DFT results

[PBEsol] L12 MnNi3 (Pm-3m): ΘD (elastic) = 516.2 K
[PBE] L12 FePt3 (Pm-3m, cubic) (remark: not the ground state): ΘD (elastic) = 301.3 K
[LDA] ordered Sn0.5Si0.5O2 (Pc, monoclinic): ΘD (elastic) = 339.2 K
[PBE] IrOTe (P3m1, trigonal): ΘD (elastic) = 123.4 K
[PBEsol] AlInO3 (R-3c, rhombohedral): ΘD (elastic) = 529.9 K
[PBEsol] TlCsCl2 (P-3m1, trigonal): ΘD (elastic) = 121.8 K
[GFN1-xTB (tight binding)] Ga4InP3As2 (Cm): ΘD (elastic) = 319.3 K
[PBE] Na4SbNbAs4 (I222, orthorhombic): ΘD (elastic) = 168.5 K
[PET-OMAD-S (machine-learned potential)] GaIn4BSb6 (Cm, monoclinic): ΘD (elastic) = 203.3 K
[PET-MAD-S 1.6 (machine-learned potential)] Sn5Si7 (Cm, monoclinic): ΘD (elastic) = 323.2 K
[PBEsol] AlInGa2O6 (P-3m1): ΘD (elastic) = 543.6 K
[PBE+D3(BJ)] BiCsO2 (R-3m, rhombohedral): ΘD (elastic) = 264.7 K
[r²SCAN] CoRuMo2 (P4/mmm, tetragonal): ΘD (elastic) = 473.5 K
[PBE] Co (Fm-3m): ΘD (elastic) = 502.2 K [observed: Debye temperature = 410 K (cubic)]
[PET-MAD-S 1.6+D3(BJ) (machine-learned potential)] ordered CdSe0.5Te0.5 (R3m, rhombohedral): ΘD (elastic) = 166.4 K
[PET-OMAD-S (machine-learned potential)] B3N2P (Imm2, orthorhombic): ΘD (elastic) = 1338 K